{"formula": "gas-phase protolysis Rh(C2H4)2Cp + HI → Rh(C2H4)2I + CpH", "xc": "ωB97X-D3(BJ)", "R_Rh–C (reacting bond in reactant 1) [angstrom]": 2.20, "MBO of the reacting Rh–C bond in reactant 1": 1.83, "net charge on the Rh atom in reactant 1 by Hirshfeld partitioning [e]": 0.37, "separation between the H and I atoms of the second reactant's reacting bond [angstrom]": 1.61, "Mayer's bond order for the reacting hydrogen-iodine bond in the second-listed reactant": 0.99}